Computed values

Formula  Symmetry  System  Functional  Calculated electronic band gap [eV]  measured
orthorhombic ThCa2S4  Cmmm  ε_[001] = -3%, uniaxial  HSE06  3.29  -
SrCO3  Imm2  on the lattice of BaCO3  AM05  3.88  -
monoclinic HgCd2Se3  Cm  -  PBEsol  0.00  -
hexagonal YN  P6_3/mmc  -  SCAN+rVV10  1.10  YN (Fm-3m): band gap 1.5 eV
orthorhombic Al3BP3As  Pmm2  -  HSE06  1.27  -
Na3MoO3F3  R3  -1.5% biaxial strain in the (0001) plane  r2SCAN0  6.64  -
Ag2MgSiS3Se  Cm  -  HSE06  2.32  -
In3AlSb4  P3m1  -  r2SCAN+rVV10  0.40  -
WRuIr2  P4/mmm  -  LDA  0.00  -
orthorhombic Mg2BaSeS2  Immm  ε_[001] = +1.5%, uniaxial  HISS  3.10  -
trigonal Ta2CN  P3m1  (0001) biaxial strain, ε = -2%  r2SCAN+rVV10  0.00  -
hexagonal CuGdO2  P6_3/mmc  (0001) biaxial strain, ε = -1%  DD-r2SCANH  4.22  -
Sr2Y2O5  C2/m  -  AM05  3.40  -
monoclinic La4Ba2S5O3  Cm  -  ωB97X  7.92  -
HfSnO4  Cmmm  at 5 GPa  WC  2.49  -
trigonal VZrTa3N5  P3m1  keeping the Ta3NbVN5 lattice  r2SCAN  0.00  -